crystal	space group	system	functional	remark	mean outward shift of the defect site's first shell of neighbours [Å]	largest shift of a host atom [Å]
Pd6CuIn5	C2/m	neutral Cu_In (site 1 of 3), supercell size: 24 atoms	r2SCAN	-	-0.058	0.076
Y2IrIn	P4/mmm	neutral Y-on-Ir antisite, 32-atom cell	r2SCAN	-	0.218	0.246
Rb2PdI2Br4	I4/mmm	neutral V_Rb, supercell size: 36 atoms	r2SCAN	-	0.190	0.309
Ga3Al4PAs6	Cm	neutral V_Ga (next to 4 As), supercell size: 28 atoms	r2SCAN	-	-0.150	0.236
YSc3In2N6	P-3m1	neutral V_In, supercell size: 36 atoms	r2SCAN	-	0.117	0.133
AcCN2F	P21/m	neutral F vacancy, 40-atom cell	HSE06	-	-0.023	0.058
Ta5Nb4Pd	P4/mmm	neutral V_Ta (next to 8 Nb and 6 Ta), supercell size: 40 atoms	r2SCAN	-	-0.014	0.170
Ta2Nb4Si5	C2/c	neutral Nb_Ta, supercell size: 44 atoms	r2SCAN	-	0.000	0.009
La6SiGe2Se3	C2/m	neutral V_La (next to 1 Ge, 3 Se and 2 Si), supercell size: 36 atoms	r2SCAN	-	0.090	0.162
Pt3Ni	P-6m2	neutral V_Pt (next to 3 Ni and 9 Pt), supercell size: 36 atoms	r2SCAN	doubtful: the cells may be in different spin or electronic states, so their differences needn't come from the stated change	-0.039	0.065
Fe2Co3Pt	P4/mmm	neutral V_Pt, supercell size: 24 atoms	r2SCAN	-	-0.043	0.078
TaNbPd	P4/nmm	neutral Nb_Ta, supercell size: 24 atoms	r2SCAN	-	0.002	0.008
Sc5Ag4Al	P4/mmm	neutral V_Ag (14-fold site), supercell size: 40 atoms	r2SCAN	-	-0.050	0.137
ordered Ga0.4Al0.6P0.8As0.2	Imm2	neutral As_Al (site 2 of 3), supercell size: 30 atoms	r2SCAN	-	0.138	0.157
ordered Hf0.2Ti0.8C	C2/m	neutral V_C (next to 2 Hf and 4 Ti), supercell size: 30 atoms	r2SCAN	-	0.090	0.134
Y4GaTeSe2	P2/m	neutral Te vacancy, 32-atom cell	r2SCAN	-	-0.104	0.110